Calculated properties

compound & case & functional & remark & total electron-impact ionization cross section at 50 eV [Å²] & total electron-impact ionization cross section at 70 eV [Å²] & total electron-impact ionization cross section at 100 eV [Å²] & total electron-impact ionization cross section at 200 eV [Å²] & total electron-impact ionization cross section at 500 eV [Å²] & total electron-impact ionization cross section at 1000 eV [Å²] \\
\hline
gaseous Nb(NtBu) & name: (tert-butylimido)niobium & binary-encounter-Bethe (BEB) theory on G0W0 levels//ωB97X-D3(BJ) & not checked against measurements & 21.5 & 22.0 & 21.0 & 16.2 & 9.34 & 5.62 \\
gaseous Fe(C6H6) & name: (benzene)iron & binary-encounter-Bethe (BEB) theory on G0W0 levels//ωB97X-D3(BJ) & not checked against measurements; spin-contaminated & 19.2 & 20.3 & 20.1 & 16.5 & 10.2 & 6.28 \\
gaseous Pd(PMe3) & name: (trimethylphosphine)palladium & binary-encounter-Bethe (BEB) theory on G0W0 levels//ωB97X-D3(BJ) & not checked against measurements & 22.6 & 23.3 & 22.3 & 17.6 & 10.3 & 6.22 \\
gaseous OsMe2 & name: dimethylosmium & binary-encounter-Bethe (BEB) theory on G0W0 levels//ωB97X-D3(BJ) & not checked against measurements & 14.5 & 14.8 & 14.1 & 10.9 & 6.30 & 3.80 \\
gaseous Mo(C4H6)(CO)4 & name: (butadiene)tetracarbonylmolybdenum & binary-encounter-Bethe (BEB) theory on G0W0 levels//ωB97X-D3(BJ) & not checked against measurements & 26.6 & 28.6 & 28.3 & 23.1 & 13.9 & 8.50 \\
gaseous VF & name: vanadium monofluoride & binary-encounter-Bethe (BEB) theory on G0W0 levels//ωB97X-D3(BJ) & not checked against measurements & 5.44 & 5.85 & 5.90 & 5.09 & 3.25 & 2.04 \\
gaseous Bi(NMe2)3 & name: tris(dimethylamido)bismuth & binary-encounter-Bethe (BEB) theory on G0W0 levels//ωB97X-D3(BJ) & not checked against measurements & 30.5 & 31.9 & 30.6 & 23.9 & 13.8 & 8.32 \\
gaseous Mo(NtBu)2Me & name: bis(tert-butylimido)(methyl)molybdenum & binary-encounter-Bethe (BEB) theory on G0W0 levels//ωB97X-D3(BJ) & not checked against measurements & 36.1 & 37.8 & 36.5 & 28.7 & 16.7 & 10.1 \\
gaseous Mo(CO)5(NMe3) & name: pentacarbonyl(trimethylamine)molybdenum & binary-encounter-Bethe (BEB) theory on G0W0 levels//ωB97X-D3(BJ) & not checked against measurements & 30.2 & 32.7 & 32.6 & 26.8 & 16.2 & 9.95 \\
gaseous Ge2 & name: digermanium & binary-encounter-Bethe (BEB) theory on G0W0 levels//ωB97X-D3(BJ) & not checked against measurements & 9.47 & 8.82 & 7.71 & 5.28 & 2.77 & 1.61 \\
gaseous Cu(NEtMe) & name: (ethylmethylamido)copper & binary-encounter-Bethe (BEB) theory on G0W0 levels//ωB97X-D3(BJ) & not checked against measurements & 15.1 & 16.1 & 16.0 & 13.5 & 8.54 & 5.38 \\
gaseous TaH2 & name: tantalum dihydride & binary-encounter-Bethe (BEB) theory on G0W0 levels//ωB97X-D3(BJ) & not checked against measurements; a ground state's spin is unsure & 7.97 & 7.81 & 7.19 & 5.34 & 3.00 & 1.79 \\
gaseous AlMe & name: methylaluminium & binary-encounter-Bethe (BEB) theory on G0W0 levels//ωB97X-D3(BJ) & not checked against measurements & 7.44 & 7.30 & 6.68 & 4.87 & 2.68 & 1.58 \\
gaseous MoCl(PMe3)2 & name: chlorobis(trimethylphosphine)molybdenum & binary-encounter-Bethe (BEB) theory on G0W0 levels//ωB97X-D3(BJ) & not checked against measurements & 39.1 & 39.9 & 37.8 & 28.8 & 16.4 & 9.81 \\
gaseous ZrCp2Cl & name: chlorobis(cyclopentadienyl)zirconium & binary-encounter-Bethe (BEB) theory on G0W0 levels//ωB97X-D3(BJ) & not checked against measurements & 31.9 & 33.1 & 31.8 & 24.7 & 14.3 & 8.61 \\
gaseous NiH(iPr-amd) & name: (N,N'-diisopropylacetamidinato)hydridonickel & binary-encounter-Bethe (BEB) theory on Hartree-Fock orbitals with an ωB97M-V threshold & not checked against measurements; its ionization threshold is unsure & 24.6 & 26.5 & 26.3 & 21.5 & 13.1 & 8.05 \\
gaseous WO(NH2)2 & name: diamidooxotungsten & binary-encounter-Bethe (BEB) theory on G0W0 levels//ωB97X-D3(BJ) & not checked against measurements & 12.6 & 13.2 & 12.9 & 10.3 & 6.16 & 3.75 \\
gaseous VHEt3 & name: triethylhydridovanadium & binary-encounter-Bethe (BEB) theory on Hartree-Fock orbitals with an ωB97M-V threshold & not checked against measurements & 19.6 & 20.8 & 20.4 & 16.2 & 9.58 & 5.82 \\
gaseous Rh(acac)(chd) & name: (acetylacetonato)(1,3-cyclohexadiene)rhodium & binary-encounter-Bethe (BEB) theory on G0W0 levels//ωB97X-D3(BJ) & not checked against measurements & 37.7 & 39.8 & 38.9 & 31.1 & 18.4 & 11.2 \\
gaseous TiS & name: titanium monosulfide & binary-encounter-Bethe (BEB) theory on G0W0 levels//ωB97X-D3(BJ) & not checked against measurements & 9.89 & 9.78 & 9.10 & 6.86 & 3.91 & 2.34 \\
gaseous TiCpCl & name: chloro(cyclopentadienyl)titanium & binary-encounter-Bethe (BEB) theory on G0W0 levels//ωB97X-D3(BJ) & not checked against measurements & 18.5 & 19.4 & 18.7 & 14.8 & 8.65 & 5.24 \\
gaseous La(allyl)3 & name: tris(allyl)lanthanum & binary-encounter-Bethe (BEB) theory on G0W0 levels//ωB97X-D3(BJ) & not checked against measurements & 31.0 & 32.0 & 30.6 & 23.6 & 13.5 & 8.12 \\
gaseous Cr(CO)4(SMe2) & name: tetracarbonyl(dimethyl sulfide)chromium & binary-encounter-Bethe (BEB) theory on G0W0 levels//ωB97X-D3(BJ) & not checked against measurements & 24.6 & 26.7 & 26.7 & 22.2 & 13.6 & 8.37 \\
gaseous Mo(CO)2(N2) & name: dicarbonyl(dinitrogen)molybdenum & binary-encounter-Bethe (BEB) theory on G0W0 levels//ωB97X-D3(BJ) & not checked against measurements & 15.5 & 16.6 & 16.4 & 13.4 & 8.12 & 4.98 \\